Task: estimate the r²SCAN ΔSCF result for a S_{N}-V_{N} pair in alpha-gallium nitride (charge 0, atom: Ga with 2 N at 1.96 to 1.97 Å, 1 S at 2.40 Å and 1 Ga at 2.47 Å, 1.7 Å from the defect) (remark: such values missed their lab check, which had only other elements).
Answer: core-level Ga 2p binding-energy shift (relative to the perfect crystal) -0.21 eV, initial-state part of the Ga 2p shift (relative to the perfect crystal) 0.26 eV and final-state (screening) part of the Ga 2p shift (relative to the perfect crystal) -0.47 eV

Task: estimate the r²SCAN+rVV10 result for a free-standing (110) film of 8 cation layers cut from monoclinic (P21/c) HfO2 (with 3 × (O replaced by NH) on each face per 38 Å² cell) (remark: not checked against measurements).
Answer: mean bond length in cation layer 1 (counted from the surface, mean of both faces) 2.085 Å, mean bond length in cation layer 2 (counted from the surface, mean of both faces) 2.153 Å, mean bond length in cation layer 3 (counted from the surface, mean of both faces) 2.130 Å and mean bond length in cation layer 4 (counted from the surface, mean of both faces) 2.126 Å

Q: What does r²SCAN+rVV10 give for a surface Ru atom (bonded to 6 Al and 4 Ru, and to 2 C and Ru of the adsorbate; 0.3 Å above the adsorbate-free surface's top heavy atom; one of 2 alike) beside intact adsorbed (2,4-dimethylpentadienyl)(ethylcyclopentadienyl)ruthenium on bare RuAl(110) (coverage 1.00 per nm²) (remark: partly dissociated, with a bond stretched by over 18%)?
A: The shortest bond length Ru-Al is 2.61 Å, the longest bond length Ru-Al is 2.82 Å, the shortest bond length Ru-Ru is 2.87 Å, the longest bond length Ru-Ru is 3.23 Å, the shortest bond length Ru-C (to the adsorbate) is 2.16 Å and the longest bond length Ru-C (to the adsorbate) is 2.25 Å.

Q: What does CCSD(T)//ωB97X-D3(BJ) give for the process RhOCl₂(g) + e⁻ → RhCl₂(g) + O⁺(g) + 2e⁻ (remark: not checked against measurements; some of this molecule's thresholds have a large triples correction)?
A: The thermochemical threshold energy at 0 K is 17.16 eV.